Computed values

compound  case  functional  remark  result
amorphous SiO2 surface at a coverage of 4.1 OH per nm²  Si atom (in a molecule with no bond to the surface; bonded to 3 Cl and Si; one of 2 alike) of intact adsorbed Si2Cl6, coverage = 0.69/nm2  HSE06 ΔSCF on r²SCAN+rVV10 geometries  its lab check passed, but had no case like this; one small patch, and a learned potential made the glass; the surface is metastable, as it has a lower form  Si 2p3/2 core ionization energy (relative to the vacuum level of the surface with no adsorbate, calibrated using one experimental peak) 108.74 eV; Si 2p3/2 binding energy shift relative to the substrate peak -0.17 eV
clean β-Si3N4(0001) surface  surface Si atom (bonded to 3 N, and to N of the adsorbate; 0.2 Å below the adsorbate-free surface's top heavy atom) beside intact adsorbed HNMe2, coverage = 0.67/nm2  PBEsol ΔSCF on r²SCAN+rVV10 geometries  its lab check passed, but had no case like this; the surface is metastable, as it has a lower form  Si 2p3/2 core ionization energy (relative to the vacuum level of the surface with no adsorbate, calibrated using one experimental peak) 106.79 eV; Si 2p3/2 binding energy shift relative to the substrate peak 0.07 eV
clean (100) surface of silicon with p(2×2) ordering of buckled dimers  Si atom (bonded to 3 C and Cl) of intact adsorbed SiMe3Cl, coverage = 0.85/nm2  HSE06 ΔSCF on r²SCAN+rVV10 geometries  its lab check passed, but had no case like this; at best metastable, as a reacted form is lower; less sure, as electrons probably drifted into a level that the hole pulls down  Si 2p3/2 core ionization energy (relative to the vacuum level of the surface with no adsorbate, calibrated using one experimental peak) 107.02 eV; Si 2p3/2 binding energy shift relative to the substrate peak 2.72 eV
clean (010) face of orthorhombic NiSi (Pnma, shortest axis b)  surface Si atom (bonded to 4 Ni and Si, and to F of the adsorbate; 0.1 Å above the adsorbate-free surface's top heavy atom; one of 2 alike) beside intact adsorbed MoF6, coverage = 0.89/nm2  r²SCAN ΔSCF on r²SCAN+rVV10 geometries  its lab check passed, but had no case like this; the thin slab distorts; the surface is metastable, as it has a lower form; partly dissociated, with a bond stretched by over 18%; at best metastable, as a reacted form is lower  silicon 2p3/2 electron binding energy below the Fermi level after calibration against a single experimental peak 100.19 eV; Si 2p3/2 binding energy shift relative to the substrate peak 0.62 eV; Si 2p3/2 initial-state shift vs. the substrate line 0.40 eV; ΔBE_final(Si 2p3/2) vs. substrate peak 0.22 eV
clean Si-Co-Si trilayer-terminated CoSi2(111)  Si atom (in C2H6ClSi; bonded to 2 C and Cl, and to Co of the surface) of reacted SiMe2Cl2 (split into C2H6ClSi (on Co) and Cl (on Co and Si)), coverage = 0.91/nm2  RPBE ΔSCF on r²SCAN+rVV10 geometries  its lab check passed, but had no case like this; other products may be lower  silicon 2p3/2 electron binding energy below the Fermi level after calibration against a single experimental peak 99.98 eV; Si 2p3/2 binding energy shift relative to the substrate peak 0.48 eV
bare C54-phase TiSi2(001)  surface Si atom (bonded to 2 Si and 4 Ti; 0.1 Å below the surface's top heavy atom; one of 16 alike)  RPBE ΔSCF on r²SCAN+rVV10 geometries  its lab check passed, but had no case like this; the thin slab distorts; the surface is metastable, as it has a lower form  silicon 2p3/2 electron binding energy below the Fermi level after calibration against a single experimental peak 99.13 eV; Si 2p3/2 binding energy shift relative to the substrate peak 0.05 eV